Calculated properties

Compound & Space group & Case & Method & Remark & Result & lab value \\
\hline
Fe₄Pt₅Ni₄ intermetallic & P1̄, triclinic & Fe(Pt)⁰ (next to 4 Fe and 8 Pt), relative to the pure elements, supercell of 26 atoms & DFT-PBEsol & - & formation energy 0.13 eV & - \\
SrPd2GaSn & P4/nmm & - & DFT-r2SCAN & - & density of states within about 0.4 eV of the Fermi level 0.528 states/eV per atom & - \\
Pb4SnS5 & I4/m & (100) surface, 18.6 Å film & PET-OMat-S (machine-learned potential) & doubtful: the cells may differ in a second way, such as a distortion that only some of them made, so their differences needn't come from the stated change & surface energy 0.21 J/m² & - \\
ScPdAuAg intermetallic & I4̄m2, tetragonal & (100) slab, 4.0 Å slab & r²SCAN+D3(BJ) & doubtful & density of states within about 0.2 eV of the Fermi level 0.439 states/eV per atom & - \\
Tl4InI5 & Immm & - & DFT-r2SCAN & - & computed band gap 2.07 eV & - \\
CoPt₄Zn intermetallic & P4/mmm, tetragonal & - & DFT-r2SCAN & - & density of states within about 0.2 eV of the Fermi level 0.567 states/eV per atom; spin polarisation near the Fermi level -36.83 %; largest spin moment on one atom 2.184 μB & - \\
BaCoSeSO₈ & Cm, monoclinic & - & B3PW91 & - & net magnetic moment 0.25 μB per atom & - \\
Hf3RuZn2 & - & (110) film, about 9 Å thick & DFT-PBEsol & - & density of states within about 0.2 eV of the Fermi level 0.735 states/eV per atom & - \\
alpha-Rb₂Te & - & (010) slab, 11.0 Å slab & DFT-HSE06 & - & computed band gap 2.20 eV & bulk Rb2Te (phase not stated): band gap 3.3 eV \\
In₅AlAs₂Sb₄ & P1, triclinic & V(Sb)⁰ (site 4 of 4), relative to the pure elements, supercell of 36 atoms & DFT-PBEsol & doubtful & formation energy 2.50 eV & - \\
RuZnSn₄ intermetallic & I4/mcm, tetragonal & Cu(Ru), 1 out of 4 & DFT-r2SCAN & doubtful & density of states within about 0.4 eV of the Fermi level 0.390 states/eV per atom & - \\
Mn₂Ge (manganese germanide) & P6₃/mmc, hexagonal & (101̄0) slab, 3.6 Å slab & HISS & doubtful & work function 4.32 eV & - \\
CdHg₄SSe₄ & I4̄m2, tetragonal & - & PET-OMat-S (machine-learned potential) & - & volume 29.9 Å³ per atom & - \\
W2C & Pbcn & - & DFT-r2SCAN & - & density of states within about 0.4 eV of the Fermi level 0.460 states/eV per atom & - \\
Ti2TaNb3 & P-1 & (001) surface, 13.8 Å film & r²SCAN+D3(BJ)-ATM & - & density of states within about 0.2 eV of the Fermi level 1.427 states/eV per atom & - \\
SiAs & - & As(Si)⁰ (site 2 of 3) in a sheet, supercell of 36 atoms, under arsenic-rich conditions & DFT-HSE06 & doubtful: it includes the strain energy of another functional's geometry & formation energy 1.14 eV & - \\
VTiSi4 & F222 & (110) surface, 8.1 Å film & rMS-RPBEl & - & work function 3.96 eV & - \\
TiRhCu intermetallic & I4mm, tetragonal & (110) slab, 4.4 Å slab & HSE03 & - & computed band gap 0.00 eV & - \\
Nb2Co3Cu & R-3m & neutral Cu-on-Nb antisite, 24-atom cell & DFT-PBEsol & - & density of states within about 0.4 eV of the Fermi level 1.319 states/eV per atom; spin polarisation near the Fermi level -2.45 %; net spin moment of the cell 1.066 μB; largest spin moment on one atom 0.415 μB & - \\
Y₄PtAl₃ intermetallic & Pmm2, orthorhombic & V(Al)⁰ (site 2 of 3), relative to the pure elements, supercell of 32 atoms & DFT-PBEsol & - & formation energy 1.84 eV & - \\
Al₃PO₇ & R3m, rhombohedral & Hᵢ⁰, relative to the pure elements, supercell of 33 atoms & DFT-PBEsol & - & formation energy 3.90 eV & - \\
Sc₂BiTe (scandium bismuth telluride) & R3̄m, rhombohedral & - & BEEF-vdW & - & volume 27.0 Å³ per atom & - \\
Mo₃VS₄Se₄ & Imm2, orthorhombic & Fe(Mo) (next to 4 S and 2 Se), 1 out of 6 & DFT-PBEsol & - & density of states within about 0.4 eV of the Fermi level 0.173 states/eV per atom & - \\
Hf2TaIr & P4/mmm & (110) surface, 9.2 Å film & DFT (LDA) & - & work function 3.86 eV & - \\